First-principles data

Within r²SCAN, a Zn atom (with a share of the trapped electrons; neighbours O at 1.94, 2.14 and 2.19 Å; nearest metal In at 2.58 Å; 3.68 Å from the defect) at interstitial H (charge -1; as a hydroxyl; nearest metals Ga at 2.5 Å, Ga at 2.5 Å, Zn at 2.6 Å, Zn at 3.0 Å and In at 3.3 Å) in am-InGaZnO4 (remark: not checked against measurements; a learned potential made the glass; it may ionize in a larger cell; metals trap two of the electrons, and in HSE06 such forms are almost never as stable as charge +1; includes a lasting rearrangement of the glass; without the cell's charged background, about 0.2 eV higher per unit of positive charge; with the core hole its sign may differ) is found to have an initial-state Zn 1s core-level binding energy shift relative to the Zn average in the defect-free film of 0.40 eV and an initial-state contribution to the Zn 1s binding energy shift, referenced to the same atom with no defect present of -0.11 eV.